α-PtO2 (P-3m1): theory against experiment

Highest zone-center phonon (calculated without LO-TO splitting). Experiment gives 560 cm⁻¹ (α, Eg, highest of Raman-active modes only, Raman scattering). Calculations give 578 cm⁻¹ with r²SCAN+rVV10, 562 cm⁻¹ with vdW-DF3-opt1, 574.5 cm⁻¹ with r²SCAN+D3(BJ), 554.4 cm⁻¹ with rev-vdW-DF2, 565.5 cm⁻¹ with PET-MAD-S 1.6+D3(BJ) (machine-learned potential), 535.6 cm⁻¹ with rVV10, 578.6 cm⁻¹ with DFT (LDA), 559.5 cm⁻¹ with PBE+D3(BJ) and 611.1 cm⁻¹ with HSE06+D3.